- gaseous GeMe2Br2, name: dibromodimethylgermane: G0W0@ωB97X-D3(BJ)//ωB97X-D3(BJ) electron binding energy of occupied level 7, numbered downward from the highest with degenerate levels taken together 15.2 eV, electron binding energy of occupied level 8, numbered downward from the highest with degenerate levels taken together 17.0 eV
- hexagonal AlTi2N [P63/mmc, #194], F bound to the N vacancy, relative to the defect-free crystal, F adjacent to 6 Ti, HF as F source and H2 as by-product, pure N as reservoir for the removed N: r2SCAN+rVV10 on rescaled r2SCAN geometries (remark: not checked against measurements) solution energy without ZPE correction 4.07 eV, dissolution energy with r2SCAN zero-point correction 4.02 eV
- Re monomer on Co(0001): RPBE (remark: the same calculation in r2SCAN+rVV10 missed its lab check on metal adatoms) ΔE_ads from the free atom (negative = exothermic) -3.832 eV
- hexagonal HfB2 [P6/mmm, #191], point defect Ir(i): RPBE on r2SCAN geometries (remark: not checked against measurements; may not be converged with the cell's size; it pushes an atom of B off its site) heat of solution of Ir from bulk iridium 8.06 eV
- gaseous Ru(Me-amd)2, name: bis(N,N'-dimethylacetamidinato)ruthenium: G0W0@ωB97X-D3(BJ)//ωB97X-D3(BJ) (remark: not checked against measurements) electron binding energy of occupied level 19, numbered downward from the highest with degenerate levels taken together 13.3 eV, electron binding energy of occupied level 20, numbered downward from the highest with degenerate levels taken together 13.9 eV, electron binding energy of occupied level 21, numbered downward from the highest with degenerate levels taken together 14.2 eV, electron binding energy of occupied level 22, numbered downward from the highest with degenerate levels taken together 14.5 eV, electron binding energy of occupied level 23, numbered downward from the highest with degenerate levels taken together 15.4 eV, electron binding energy of occupied level 24, numbered downward from the highest with degenerate levels taken together 15.8 eV
- the Wulff shape of α (corundum, R-3c) Ga2O3, with water at a chemical potential of -1.5 eV from a free molecule's energy at 0 K, built from the faces (0001), (01-12), (10-10), (11-20): r2SCAN+rVV10 (remark: not checked against measurements) A_(11-20)/A_tot 34 %, A_(0001)/A_tot 26 %, A_(01-12)/A_tot 26 %, A_(10-10)/A_tot 14 %
- dissociative attachment of a free electron to TaCl4(NiPr2) (gas phase, products TaCl3(NiPr2)⁻ and Cl): r2SCAN-D4//ωB97X-D3(BJ) (remark: not checked against measurements; a ground state's spin is unsure) E_th (thermochemical, 0 K) 2.77 eV
- W on Ga's site with added H near the interface of amorphous Al2O3 on β-Ga2O3(-201), at a depth of 2.3 Å inside the β-Ga2O3, measured from interface 1: DFT-HSE06 (remark: one site in one model; the passivant doesn't stay bonded at the defect; its depth differs with its charge) integrated spin density in charge state +2 2 Bohr magnetons, largest local magnetic moment by Hirshfeld analysis, on W, charge state +2 1.55 Bohr magnetons
- vapor-phase conversion of SiH2ICH2CH3 and Zn(C2H5)2 into SiH2(CH2CH3)2 and Zn(C2H5)I by exchange of ligands: r2SCAN-D4//ωB97X-D3(BJ) (remark: not checked against measurements) enthalpic barrier at 298 K from infinitely separated reactants along the singlet reaction path 68.3 kJ/mol
- amorphous In-Ga-Zn oxide (In:Ga:Zn = 2:1:3), Ga atom (bonded to 4 O at 1.80 to 1.90 Å), defect-free, quenched sample 5: DFT-r2SCAN (remark: such values missed their lab check; a learned potential made the glass) ⁷¹Ga quadrupolar coupling constant C_Q 18.9 MHz, η_Q 0.56
- gaseous Pd(allyl)(OH), name: (allyl)(hydroxo)palladium: G0W0@ωB97X-D3(BJ)//ωB97X-D3(BJ) (remark: not checked against measurements) electron binding energy of occupied level 1, numbered downward from the highest with degenerate levels taken together 8.6 eV, electron binding energy of occupied level 2, numbered downward from the highest with degenerate levels taken together 9.1 eV, electron binding energy of occupied level 3, numbered downward from the highest with degenerate levels taken together 9.6 eV, electron binding energy of occupied level 4, numbered downward from the highest with degenerate levels taken together 10.0 eV, electron binding energy of occupied level 5, numbered downward from the highest with degenerate levels taken together 10.3 eV, electron binding energy of occupied level 6, numbered downward from the highest with degenerate levels taken together 11.1 eV
- HfO2 [Pca21], Al on Hf's site next to N on O's site, charge -1, spin 1/2, on the O site with 3 Hf at a mean 2.10 Å, about C1 symmetry, nucleus: Al with 5 O at 1.92 to 2.09 Å and 1 N at 1.97 Å, part of the defect, 1.97 Å from the atom with the most spin: r2SCAN on HSE06 geometries (remark: the electron may be partly the host's own; the isotropic part lacks core polarization) a_iso(²⁷Al) -38.6 MHz, ²⁷Al anisotropic hyperfine constant b (A∥ = a + 2b) 0.76 MHz